{"compound": "Y₃InO₆", "space_group": "Ia-3", "system": "gap: G0W0", "method": "the Bethe-Salpeter equation (on r2SCAN's bands, from G0W0's gap)", "calculated optical gap (first bright exciton, based on the G₀W₀ band gap) [eV]": 4.27}
{"compound": "HfZr₃O₈", "space_group": "P1", "method": "the Bethe-Salpeter equation (on r2SCAN's bands, from G0W0's gap)", "calculated optical gap (first bright exciton, based on the G₀W₀ band gap) [eV]": 5.49}
{"compound": "Hf₃SiO₈", "space_group": "P-43m", "method": "the Bethe-Salpeter equation (on r2SCAN's bands, from G0W0's gap)", "calculated optical gap (first bright exciton, based on the G₀W₀ band gap) [eV]": 5.84}
{"compound": "Hf₃TiO₈", "space_group": "I-42m", "method": "the Bethe-Salpeter equation (on r2SCAN's bands, from G0W0's gap)", "calculated optical gap (first bright exciton, based on the G₀W₀ band gap) [eV]": 4.92}